Simulation summary

With r²SCAN + SOC, we obtain for Co1 Ge1 S1 (P2₁, #4) a SOC-induced valence-band spin splitting of 20 meV and a CB spin splitting of 25 meV.